Formula; Symmetry; System; Functional; Remark; Result
LiGe2P3; Cc; -; PET-MAD-S 1.6 (machine-learned potential); without LO-TO splitting; highest zone-center phonon frequency 464 cm-1
Y5AsSe4; Immm; -; HSE03; -; density of states within about 0.2 eV of the Fermi level 0.409 states/eV per atom
trigonal AuBTi; P-3m1, trigonal; -; PBEsol; -; density of states within about 0.2 eV of the Fermi level 0.416 states/eV per atom
orthorhombic LiO; Cmce, orthorhombic; -; PBEsol; -; hole mass (harmonic mean over directions) 1.878 m_e
tetragonal FeHf2P2Pd; P-4m2, tetragonal; -; r2SCAN; -; computed smallest direct gap 1.444 eV
1T-VSe2; P-3m1; at 1 GPa; LDA; -; "density of states within about 0.2 eV of the Fermi level 0.805 states/eV per atom; mean Fermi velocity 2.805 10⁵ m/s; spin polarisation near the Fermi level 0.21 %; largest spin moment on one atom 0.360 μB"
monoclinic C18H19Br2FeN6O3S2; Cc, monoclinic; -; r2SCAN+rVV10; -; Poisson's ratio (Hill average) 0.341
rhombohedral B2Ga2P3Sb; R3m, rhombohedral; +3% equibiaxial strain in (0001); TASK; -; hole mass (harmonic mean over directions) 0.202 m_e
cubic Mn3Si; Pm-3n, cubic; pressurized to 6 GPa; r2SCAN; -; net magnetic moment 1.19 μB/atom
NaLi2MoO4; I-4; -; PBEsol; -; net magnetic moment 0.12 μB/atom
orthorhombic ordered Ta0.5Nb0.5N; Pmm2, orthorhombic; Pmm2 atomic arrangement with 33% mixed pairs; MVS; -; density of states within about 0.4 eV of the Fermi level 0.113 states/eV per atom
tetragonal AuBGeS4; I-4, tetragonal; -; MS0; -; volume 19.5 Å³/atom
tetragonal GeSi3Sr2Zn4; P-4m2, tetragonal; +2% equibiaxial strain in (001); PET-MAD-S 1.6 (machine-learned potential); -; "energy relative to the unstrained cell 5.558 meV/atom; mean in-plane stress, positive in tension 2.241 GPa"
trigonal AlLiO6Pb2; P-31m, trigonal; -; PBEsol; -; formation energy -1.46 eV/atom
V3NbCo2; P4/mmm; -; r2SCAN; -; "density of states within about 0.2 eV of the Fermi level 0.867 states/eV per atom; spin polarisation near the Fermi level 28.39 %; largest spin moment on one atom 1.548 μB"
Rb2AgTlF6; C2/m; -2% uniaxial strain along [100]; HSE06; -; volume 18.7 Å³/atom